Calculated properties

Q: What does ωB97M(2)//PBE0-D3(BJ) give for the gas-phase reaction LaCl3(PMe3) → LaCl3 + PMe3 (remark: not checked against measurements)?
A: The BDE at 298 K is 118.4 kJ/mol.

Task: estimate the PBE0-D3(BJ) result for the gas-phase reaction Ru(thd)2(CO)2 → Ru(thd)(CO)2 + thd (thd: 2,2,6,6-tetramethyl-3,5-heptanedionato) (remark: not checked against measurements).
Answer: BDE at 298 K 315.2 kJ/mol and ΔrS(298 K, 1 bar) 250 J/(mol K)

Task: estimate the PBE0-D3(BJ) result for the gas-phase reaction PH2(OEt) → PH2 + OEt (remark: not checked against measurements).
Answer: BDE at 298 K 312.4 kJ/mol and ΔrS(298 K, 1 bar) 179 J/(mol K)

Task: estimate the r²SCAN-D4//PBE0-D3(BJ) result for the gas-phase reaction WO(OH)4 → WO(OH)3 + OH (remark: not checked against measurements).
Answer: BDE at 298 K 404.3 kJ/mol

Task: estimate the PBE0-D3(BJ) result for the gas-phase reaction Si(allyl)H3 → SiH3 + allyl (remark: not checked against measurements).
Answer: BDE at 298 K 284.0 kJ/mol and ΔrS(298 K, 1 bar) 151 J/(mol K)

Q: What does CCSD(T)//PBE0-D3(BJ) give for the gas-phase reaction SnH3(OiPr) → SnH2(OiPr) + H?
A: The BDE at 298 K is 312.1 kJ/mol.

Task: estimate the ωB97M(2)//PBE0-D3(BJ) result for the gas-phase reaction Ge(iBu)4 → Ge(iBu)3 + iBu.
Answer: BDE at 298 K 332.7 kJ/mol

Q: What does r²SCAN-D4//PBE0-D3(BJ) give for the gas-phase reaction W(CO)5(SMe2) → W(CO)5 + Me2S (remark: this method missed its lab check)?
A: The BDE at 298 K is 154.8 kJ/mol.

Task: estimate the CCSD(T)//PBE0-D3(BJ) result for the gas-phase reaction SiCl2(AsH3) → SiCl2 + AsH3 (remark: not checked against measurements).
Answer: BDE at 298 K 14.4 kJ/mol

Task: estimate the CCSD(T)//PBE0-D3(BJ) result for the gas-phase reaction Ta(NH2)5 → Ta(NH2)4 + NH2 (remark: not checked against measurements).
Answer: BDE at 298 K 352.2 kJ/mol

Q: What does ωB97M-V//PBE0-D3(BJ) give for the gas-phase reaction CuCl(vtms) → CuCl + SiMe3(vinyl) (vtms: vinyltrimethylsilane) (remark: this method missed its lab check; unsure, as CCSD(T) disagrees)?
A: The BDE at 298 K is 165.4 kJ/mol, the reaction free energy at 298 K and 1 bar is 119 kJ/mol, the reaction free energy at 500 K and 1 bar is 86 kJ/mol and the reaction free energy at 700 K and 1 bar is 54 kJ/mol.

Q: What does r²SCAN-D4//PBE0-D3(BJ) give for the gas-phase reaction Ge(NMe2)3 → Ge(NMe2)2 + NMe2 (remark: not checked against measurements)?
A: The BDE at 298 K is 103.0 kJ/mol.